Computed values

compound  case  theory  remark  result
amorphous HfO2 with 6.7 OH per nm²  reaction O-[C3H9Si]* + ZnEt2 → O-ZnEt* + [C3H9Si]Et (ZnEt2 = diethylzinc) at a full inhibitor layer of (dimethylamino)trimethylsilane (bound by SiMe3(NMe2) + H* → SiC3H9* + C2H7N; 2.5 per nm²), 1.19 nm² cell  ωB97M-V//r2SCAN+rVV10  not checked against measurements; one patch of a glass that a learned potential made  TS energy relative to separated reactants 1.46 eV; activation barrier from the adsorbed state 2.15 eV; reaction energy with the products still adsorbed, referenced to the separated reactants -0.80 eV; reaction energy including product desorption, relative to the separated reactants 0.10 eV
bare TiN(100) slab  tricarbonyl(1,3-cyclohexadiene)ruthenium adsorbed on a full inhibitor layer of trimethoxy(propyl)silane (bound by Si(nPr)(OMe)3 → SiC5H13O2* + CH3O*; 1.7 per nm²), surface cell area 1.78 nm²  optB88-vdW//r2SCAN+rVV10  not checked against measurements  molecular ΔE_ads (negative for binding) -0.72 eV
model Ru native oxide: disordered RuO2 overlayer on Ru(0001), 3.8 OH per nm²  reaction O-H* + Hf(NMe2)4 → O-Hf(NMe2)3* + HNMe2 (Hf(NMe2)4 = tetrakis(dimethylamido)hafnium) at a full inhibitor layer of bis(dimethylamino)dimethylsilane (bound by SiMe2(NMe2)2 + H* → SiC4H12N* + C2H7N; 1.9 per nm²), surface cell area 1.57 nm²  r2SCAN+rVV10  not checked against measurements; one patch of a glass that a learned potential made; the top may be a constrained point on the way into the layer  TS energy relative to separated reactants -0.42 eV; TS energy on the inhibited surface relative to that on the uninhibited surface, each at its best site 2.91 eV
a-SiO2 with an OH site density of 4.1 sites/nm²  reaction O-H* + Ru(tmm)(CO)3 → O-Ru(CO)3(tmm·H)* (Ru(tmm)(CO)3 = tricarbonyl(trimethylenemethane)ruthenium) at a full inhibitor layer of (dimethylamino)dimethyl(3,3,3-trifluoropropyl)silane (bound by SiMe2(C2H4CF3)(NMe2) + H* → SiC5H10F3* + C2H7N; 2.1 per nm²), lateral cell area 1.45 nm², under 10 Pa of gas  transition-state theory on HSE06-D3(BJ)//r2SCAN+rVV10  not checked against measurements; from a constrained structure, not a true saddle; one patch of a glass that a learned potential made; the slab has a lower form; with estimated vibrations  Arrhenius Ea of the reaction from the adsorbed state at 250 °C 1.51 eV; log10[k(250 °C)/s⁻¹] for the adsorbed precursor state reacting -2.6; base-10 logarithm of the reverse rate coefficient in s⁻¹ at 250 °C 5.8; log10 of the one-way (forward) rate per site in s⁻¹ at 250 °C, with no reverse reaction -11.6
hydroxylated hexagonal La2O3(0001) (10.0 OH/nm²)  reaction O-H* + HfCp(NMe2)3 → O-Hf(NMe2)3* + CpH (HfCp(NMe2)3 = (cyclopentadienyl)tris(dimethylamido)hafnium), lateral cell area 1.20 nm², under 10 Pa of gas  transition-state theory on optB88-vdW//r2SCAN+rVV10  r2SCAN+rVV10 missed its lab check on sticking probabilities; a lower path may exist; includes a rearrangement of the surface; other bonds change too; the slab has a lower form; the surface has many forms, and lower ones may exist; with estimated vibrations  log10 of the net rate per site in s⁻¹ at 150 °C, ignoring competing reactions 2.2; log10 of the net rate per site in s⁻¹ at 250 °C, ignoring competing reactions 0.7; log10 of the net rate per site in s⁻¹ at 350 °C, ignoring competing reactions -0.3; log10 of the net rate per site in s⁻¹ at 450 °C, ignoring competing reactions -1.0
bare Ru(0001)  bis(cyclopentadienyl)dimethylhafnium adsorbed on a full inhibitor layer of trimethoxy(propyl)silane (bound by Si(nPr)(OMe)3 → SiC6H15O3* + ½ H2; 1.9 per nm²), 1.57 nm² cell  rev-vdW-DF2//r2SCAN+rVV10  not checked against measurements  molecular ΔE_ads (negative for binding) -0.57 eV
AlN(0001), with NH2 on three in four of the top Al atoms and NH3 on the rest, carrying the product of N-H* + MoO2Br2 → N-MoO2Br* + HBr  reaction MoO2Br* + H2 → MoHOBr(OH)*, 1.00 nm² cell, gas at 10 Pa  transition-state theory on r2SCAN+rVV10  not checked against measurements; the adsorbed and transition states count from slightly different forms of the surface; the polar slab has an unscreened field; the precursor's own reaction is doubtful; the product can fall back, so it assumes a further step that takes 1 s; the reference surface relaxed to a lower form; with estimated vibrations  log10 of the net rate per site in s⁻¹ at 150 °C, ignoring competing reactions -19.9; log10 of the net rate per site in s⁻¹ at 250 °C, ignoring competing reactions -18.0; log10 of the net rate per site in s⁻¹ at 350 °C, ignoring competing reactions -16.8; log10 of the net rate per site in s⁻¹ at 450 °C, ignoring competing reactions -15.8
bare noncrystalline Al2O3  reaction Ru(dmbd)(CO)3 → Ru(dmbd)(CO)2* + CO (Ru(dmbd)(CO)3 = tricarbonyl(2,3-dimethylbutadiene)ruthenium), lateral cell area 1.11 nm², under 10 Pa of gas  transition-state theory on rev-vdW-DF2//r2SCAN+rVV10  this method missed its lab check on sticking probabilities; one patch of a glass that a learned potential made  log10 of the net rate per site in s⁻¹ at 150 °C, ignoring competing reactions -3.5; log10 of the net rate per site in s⁻¹ at 250 °C, ignoring competing reactions -3.2; log10 of the net rate per site in s⁻¹ at 350 °C, ignoring competing reactions -3.0; log10 of the net rate per site in s⁻¹ at 450 °C, ignoring competing reactions -2.8